At the DD-PBE0 on HSE06 geometries level, the P–H complex (P(Si)–H(i)) in β-Si3N4 (charge +1, spin 1/2, about C1 symmetry, nucleus: Si with 4 N at 1.73 to 1.74 Å, 2.66 Å from the atom with the most spin) (remark: this charge is never the stable one; the isotropic part lacks core polarization) shows an isotropic ²⁹Si hyperfine coupling a of -2.76 MHz and an axial ²⁹Si hyperfine coupling b (A∥ = a + 2b) of -0.50 MHz.
According to HSE06, interstitial C next to interstitial H in diamond cubic Si [Fd-3m] (charge 0, spin 1/2, about C1 symmetry, nucleus: Si with 1 C at 1.84 Å and 2 Si at 2.28 Å, with the most spin) (remark: the isotropic part lacks core polarization) has an isotropic ²⁹Si hyperfine coupling a of -166 MHz and an axial ²⁹Si hyperfine coupling b (A∥ = a + 2b) of -48.1 MHz.
At the PBEsol on HSE06 geometries level, a F-for-C substitution in 4H-SiC (4H polytype, charge 0, spin 1/2, on the quasi-cubic site of C, about Cs symmetry, nucleus: Si with 4 C at 1.88 to 1.89 Å, 2.87 Å from the atom with the most spin, mean of 2 alike) (remark: the isotropic part lacks core polarization) shows an isotropic ²⁹Si hyperfine coupling a of -16.5 MHz and an axial ²⁹Si hyperfine coupling b (A∥ = a + 2b) of -0.57 MHz.
According to r2SCAN on HSE06 geometries, Ir on Si's site in α-quartz SiO2 [P3221] (charge +2, spin 1/2, about C2 symmetry, nucleus: Si with 4 O at 1.58 to 1.74 Å, 3.23 Å from the atom with the most spin, mean of 2 alike) (remark: the isotropic part lacks core polarization) has an isotropic ²⁹Si hyperfine coupling a of 1.75 MHz and an axial ²⁹Si hyperfine coupling b (A∥ = a + 2b) of -0.42 MHz.
According to r2SCAN on HSE06 geometries, a germanium–silicon divacancy (V(Ge)–V(Si)) in zinc-blende SiGe (an ordered alloy, charge +1, spin 1/2, about Cs symmetry, nucleus: Si with 3 Ge at 2.39 to 2.40 Å, with the most spin) (remark: the isotropic part lacks core polarization) has an isotropic ²⁹Si hyperfine coupling a of -290 MHz and an axial ²⁹Si hyperfine coupling b (A∥ = a + 2b) of -43.8 MHz.
According to r2SCAN on HSE06 geometries, the N–vacancy complex (N(O)–V(O)) in sinoite (Si2N2O) (charge +2, spin 1/2, about Cs symmetry, nucleus: Si with 1 O at 1.61 Å and 3 N at 1.70 to 1.75 Å, 4.18 Å from the atom with the most spin, mean of 2 alike) (remark: the isotropic part lacks core polarization) has an isotropic ²⁹Si hyperfine coupling a of -3.51 MHz and an axial ²⁹Si hyperfine coupling b (A∥ = a + 2b) of -0.66 MHz.